Task: estimate the DD-PBE0 on HSE06 geometries result for a substitutional sulfur impurity at the carbon site complexed with a vacancy on the silicon sublattice (SC–VSi) in 4H-SiC (4H polytype, charge +1, spin 3/2, on the hexagonal site of Si and the quasi-cubic site of C, about Cs symmetry, nucleus: Si with 4 C at 1.84 to 1.89 Å, 1.84 Å from the atom with the most spin, mean of 4 alike) (remark: a state with opposed spins is lower; the ground state is unsure; the isotropic part lacks core polarization).
Answer: isotropic HFCC of ²⁹Si 9.92 MHz and anisotropic HF interaction constant b for ²⁹Si (defined by A∥ = a + 2b) 0.18 MHz